crystal; space group; case; method; remark; result
m-ZrO2; -; N–N defect pair (N_O–N_O), charge -1, spin 1/2, on the O site with 4 Zr at a mean 2.21 Å and the O site with 4 Zr at a mean 2.21 Å, about Ci symmetry, nucleus: N with 4 Zr at 2.12 to 2.27 Å, part of the defect and with the most spin, mean of 2 alike; HSE06; this charge is never the stable one; "¹⁴N isotropic hyperfine coupling constant 16.8 MHz; dipolar hyperfine coupling T of ¹⁴N (A∥ = A_iso + 2T) 20.5 MHz; ¹⁴N nuclear quadrupole coupling constant 3.68 MHz; EFG asymmetry parameter η 0.15; site spin magnetisation (Voronoi-cell integration) 0.430 electrons; site-projected net spin of s character (PAW sphere) 0.011 electrons"
hexagonal La2O3; No. 164; H–H defect pair (H_i–H_i), charge state 0; r²SCAN; such values missed their lab check, which had only other elements; "La 3d ΔBE (initial state, defective minus perfect crystal, 6-atom average at 2.8 Å from the defect center) 0.08 eV; La 3d ΔBE (initial state, defective minus perfect crystal, 2-atom average at 4.8 Å from the defect center) -0.07 eV"
AlAs; No. 216; Mn_Al at the Al core of the 90° Shockley partial dislocation, Burgers vector 1/6⟨112⟩, line along ⟨110⟩, glide plane (111), core structure: glide set, with the double-period reconstruction, one defect per 16.1 Å of line; dielectric-dependent r2SCAN hybrid on r2SCAN geometries; "the same calculation in r2SCAN missed its lab check in Si; includes the potential of a charged line, which depends on the cell"; segregation energy from the bulk (charge state -1) to the dislocation core (charge state +1), Fermi level at mid-gap, sign chosen so that positive means attraction 0.73 eV
amorphous In-Ga-O with In:Ga = 1:5; -; "O atom (bonded to 3 Ga; to 2 Ga without the defect; 2.53 Å from the defect) at interstitial H (charge -1; as H on metal; nearest metals Ga at 1.5 Å, In at 2.5 Å, Ga at 2.8 Å, Ga at 2.9 Å and Ga at 3.2 Å)"; LAK on r2SCAN geometries; "such values missed their lab check; a learned potential made the glass; usually not the lowest form at this charge"; ¹⁷O QCC (C_Q) 4.95 MHz